Simulation summary

HISS gives a Pd3CuZn(001) slab (Cmcm, No. 63) (8.1 Å thick film) a WF of 4.83 eV.
LDA predicts that an YCoSn(100) slab (Pnma, No. 62) (7.2 Å thick film) has a WF of 4.58 eV.
GGA-PBEsol gives an AuAg4Al(010) slab (Cmmm, No. 65) (12.5 Å thick film) (remark: doubtful: the k-mesh, or the interpolation on it, may be too coarse) a WF of 4.45 eV.
r²SCAN predicts that the (110) surface of Ni5Ga4Al (P4/mmm) (8.2 Å film) has a WF of 4.84 eV.
GGA-PBEsol predicts that the (001) surface of MoNi2 (Cmcm) (6.2 Å film) has a WF of 4.99 eV.
HSE predicts that a Ni2AgSn(100) slab (Ama2, No. 40) (4.4 Å thick film) has a WF of 4.54 eV.
GGA-PBEsol gives a Zr2CoSi2(010) slab (C2/m, No. 12) (7.7 Å thick film) a WF of 4.21 eV.
HSE gives a RuIrCuAl(110) slab (P4mm, No. 99) (4.0 Å thick film) a WF of 4.87 eV.
WC predicts that a Zr4InGeN2(11-20) slab (P-6m2, No. 187) (8.1 Å thick film) has a WF of 2.85 eV.
r²SCAN gives a neutral S vacancy (site 5 of 8) in a sheet of HfNbSn2S8 (simulation box of 36 atoms) (remark: doubtful) a WF of 5.48 eV.
r²SCAN gives a RhTeS2(10-10) slab (R-3m, No. 166) (10.2 Å thick film) a WF of 5.02 eV.
HSE12s gives a TiMoSi(10-10) slab (P-62m, No. 189) (11.9 Å thick film) a WF of 4.29 eV.
WC predicts that the (110) surface of RuCo2Ni2Al5 (P4mm) (4.1 Å film) has a WF of 4.64 eV.
v2-sregTM gives a Co2AlSi2(10-10) slab (P-3m1, No. 164) (6.7 Å thick film) a WF of 4.82 eV.
MS-B86bl predicts that a SrCuGa2Al(100) slab (I-4m2, No. 119) (8.4 Å thick film) has a WF of 3.55 eV.
HSE06+D3(BJ) predicts that a two-dimensional crystal of NbSn2S6 (P-31m, No. 162) (2L) (remark: doubtful: the cells may differ in a second way, such as a distortion that only some of them made, so their differences needn't come from the stated change) has a WF of 5.98 eV.